DFT results

Task: estimate the PET-OMat-S (machine-learned potential) result for ZrRhPdAg (Pmmm).
Answer: volume 16.6 Å³ per atom

Task: estimate the SevenNet-l3i5 (machine-learned potential) result for CaCu2SiS4 (I-42m) (+1.6% uniaxial strain along [100], other dimensions held).
Answer: lowest optical phonon at the zone centre (negative if imaginary) 52.10 cm⁻¹